Calculated properties

* tetragonal SiS2(3 1 0) surface [#122]: r2SCAN+rVV10 E_surf 0.83 J/m²
* perovskite-type Rh3LuB(2 2 1) surface: r2SCAN+rVV10 E_surf 2.76 J/m²
* monoclinic Zn16Si16Sb31As(2 1 0) surface [#5]: r²SCAN (remark: may be polar) E_surf 0.65 J/m²
* monoclinic Hf3Sr2O8(3 1 -1) surface [#12]: r²SCAN E_surf 0.90 J/m²
* AuSiP [R3m], (11-20) surface: r²SCAN E_surf 0.88 J/m²
* orthorhombic ZnPtHf(1 3 0) surface [#63]: r²SCAN E_surf 1.69 J/m²
* triclinic ZrLu2O5(0 0 1) surface [#1]: r²SCAN (remark: may be polar) E_surf 1.04 J/m²
* cubic ZnNb(3 1 1) surface [#227]: r²SCAN E_surf 1.93 J/m²